First-principles data

| Compound | Space group | Case | Method | Remark | Result |
|---|---|---|---|---|---|
| spinel ZnGa2O4 | Fd-3m | substitutional C impurity at the Zn site, substituted fraction x = 1/4 | DD-RSH-CAM | - | theoretical highest occupied to lowest unoccupied eigenvalue gap 2.858 eV |
| RuAl2 | Fddd | V substituting for Ru, 1 in 8 | HSE | - | theoretical highest occupied to lowest unoccupied eigenvalue gap 0.000 eV; total spin moment per cell 3 μ_B; largest local magnetic moment (spin contribution) 2.386 μ_B |
| trigonal Zn6SSe2Te3 | P3m1 | substitutional As impurity at the Se site (site 2 of 2), As doping level: 25% | r²SCAN | - | theoretical highest occupied to lowest unoccupied eigenvalue gap 0.000 eV |
| Ga2Al5Sb7 | I-4m2 | neutral Sb vacancy (site 1 of 4), 28-atom cell | r²SCAN | - | theoretical highest occupied to lowest unoccupied eigenvalue gap 0.000 eV |
| Ga6Al2P7Sb | P1 | neutral P vacancy (site 5 of 7), 32-atom cell | r²SCAN | - | theoretical highest occupied to lowest unoccupied eigenvalue gap 0.110 eV |
| FeZrBr6 | C2/m | S substituting for Br (site 2 of 2), 1 in 24 | r2SCAN+rVV10 | - | theoretical highest occupied to lowest unoccupied eigenvalue gap 0.270 eV |
| rhombohedral Ca3Co2O6 | R-3c | - | SCAN+rVV10 | - | theoretical highest occupied to lowest unoccupied eigenvalue gap 0.305 eV |
| wolframite-type InTaO4 | - | substitutional Pt impurity at the In site, Pt doping level: 25% | r²SCAN | - | theoretical highest occupied to lowest unoccupied eigenvalue gap 0.296 eV |
| hexagonal Ca2AgZn2P3 | P63/mmc | substitutional S impurity at the P site (4-fold site), substituted fraction x = 1/18 | LDA | - | theoretical highest occupied to lowest unoccupied eigenvalue gap 0.000 eV |
| InAlPSb | P2221 | As substituting for Sb, 1 in 8 | SOGGA11 | - | theoretical highest occupied to lowest unoccupied eigenvalue gap 0.135 eV |
| chalcopyrite CdGeAs2 | I-42d | - | r2SCAN+D3(BJ) | - | theoretical highest occupied to lowest unoccupied eigenvalue gap 0.101 eV |
| triclinic In2Al4PSb5 | P1 | neutral In monovacancy (next to 1 P and 3 Sb), 24-site supercell | vdW-DF-cx | - | theoretical highest occupied to lowest unoccupied eigenvalue gap 0.000 eV |
| trigonal ordered Sn0.125Ge0.8125Si0.0625 | P3m1 | neutral antisite Sn on the Ge sublattice (site 9 of 13), 48-site supercell | SCAN+rVV10 | - | theoretical highest occupied to lowest unoccupied eigenvalue gap 0.000 eV |
| triclinic V3SnO8 | P1 | substitutional Cr impurity at the vanadium site (site 3 of 3), substituted fraction x = 1/9 | r²SCAN | - | theoretical highest occupied to lowest unoccupied eigenvalue gap 0.394 eV |
| tetragonal ordered In0.5Ga0.5As | I-42m | neutral As monovacancy (next to 1 Ga and 3 In), 32-site supercell | r2SCAN-L | - | theoretical highest occupied to lowest unoccupied eigenvalue gap 0.000 eV |
| Cu2CoGeS4 | I-42m | - | WC | not the ground state; doubtful: the moment doesn't fit the electron count, so bands are partly filled on this k-mesh | theoretical highest occupied to lowest unoccupied eigenvalue gap 0.000 eV |